Calculated properties

When a B–Al defect pair (B_Mg–Al_Mg) in MgO (Fm-3m, No. 225) is calculated with HSE06 (remark: Al_Mg–B_Mg(-1) has rearranged away from the named sites; Al_Mg–B_Mg can rearrange into a lower defect), the ε(+/-) − Ev is 5.76 eV and the Ec − ε(+/-) is 0.79 eV.
When a Ba-on-Mg antisite defect (Ba_Mg) in Ba₂Ga₂MgP₄ (C2/m, No. 12) is calculated with r²SCAN with HSE06 band edges (remark: further charges may be stable), the ε(2+/0) − Ev is 0.48 eV and the Ec − ε(2+/0) is 0.43 eV.
When the Te vacancy (V_Te) in ordered Mg₀.₂₅Cd₀.₇₅Te (Amm2, No. 38) (2b (0.5, 0, 0.62)) is calculated with r²SCAN+rVV10 with HSE06 band edges (remark: further charges may be stable), the ε(2+/0) − Ev is 0.92 eV and the Ec − ε(2+/0) is 1.00 eV.
We ran r²SCAN+rVV10 with HSE06 band edges on N on Se's site in BaAg2GeSe4 (I222) and found that its ε(0/-) − Ev is 0.04 eV and its Ec − ε(0/-) is 0.89 eV.